DFT results

At the rev-vdW-DF2 level, the band of the rock of CH3 bonded to Si (the 2nd highest in wavenumber of 3 such; one mode per cell) at the reacting site before the step O-H* + HfCl4 → O-HfCl3* + HCl on (101) surface of low cristobalite (SiO₂) carrying 2.4 Me3SiO and 2.4 OH groups per nm² (1.6 nm² surface cell) (remark: not checked against measurements; one of several forms of this termination; less sure, as it couples to atoms that were held) shows an infrared intensity (per cell, field normal to the surface) of 0.5 km/mol.